Calculated properties

copper(II) tantalate (CuTa2O6) in P-1, (100) surface plane, 10.9 Å thick layer
functional: r2SCAN+rVV10
remark: not the ground state
electron affinity: 5.14 eV

InGaSSe, magnesium substitutional on gallium in a sheet, site fraction 1/9
functional: PBEsol
electron affinity: 5.46 eV

LaAuSn in P63mc, (11-20) surface, 4.8 Å film
functional: HSE03
electron affinity: 3.45 eV

SrH2S2 in P-3m1, atomically thin sheet, number of layers: 1
functional: HSEsol
electron affinity: 1.09 eV

SrTe3 in P-421m, (100) surface, 3.9 Å film
functional: HISS
electron affinity: 3.67 eV

La2CoRhO6 in R-3, (11-20) surface plane, 11.2 Å thick layer
functional: r2SCAN
electron affinity: 4.92 eV

Ta2W2MoS10 in Cm, sheet, 1 layer
functional: N12
electron affinity: 5.45 eV

Bi2S2Se, atomically thin sheet
functional: PBEsol
electron affinity: 5.35 eV